Calculated properties

TiVO4 in I41md, (100) surface, 9.7 Å film by hybrid DFT (HSE06) (remark: doubtful: it includes the strain energy of another functional's geometry) → surface formation energy 0.45 J/m^2
Ti4CuSi4 in C2/m, (0 1 0) surface plane, d_slab = 5.4 Å by DFT (LDA) (remark: doubtful: it includes the strain energy of another functional's geometry) → surface formation energy 2.81 J/m^2